crystal	case	functional	remark	result
the reaction Mo((CH3)3CN)2(N(CH3)2)2* + O* → Mo(CH3C(CH2)(CH3)N)((CH3)3CN)(N(CH3)2)2* + OH* on Mo(110) precovered with 4.6 O per nm²	1.75 nm² cell	harmonic transition-state theory on rev-vdW-DF2	this method missed its lab check on clean surfaces' barriers; may be too fast, as any rise to the separated fragments isn't counted	log10 of the forward rate constant in s⁻¹ (200 °C, per site at unit coverages) -6.6; log10 of the forward rate constant in s⁻¹ (300 °C, per site at unit coverages) -3.3; log10 of the forward rate constant in s⁻¹ (400 °C, per site at unit coverages) -1.0
surface reaction CH2CC(ads) + O(ads) → CHCC(ads) + OH(ads) on Ru(10-15)	-	harmonic transition-state theory on rev-vdW-DF2	this method missed its lab check on barriers; a much lower path may exist	log10 of the forward rate constant in s⁻¹ (200 °C, per site at unit coverages) -4.8; log10 of the forward rate constant in s⁻¹ (300 °C, per site at unit coverages) -1.7; log10 of the forward rate constant in s⁻¹ (400 °C, per site at unit coverages) 0.6; log10 of the backward rate constant in s⁻¹ (300 °C, per site at unit coverages) 2.2